Computed values

1. InGaZnO4 (P2/m), N on O's site next to a vacancy of In, Ga and Zn ordered in rows, charge +2, C1 symmetry, local vibrational mode: the 2nd highest of 3, an asymmetric O-N-O stretch: HSE06 at r2SCAN's lattice (remark: its lab check passed, but had no case like this) vibrational frequency in the harmonic approximation 1295 cm⁻¹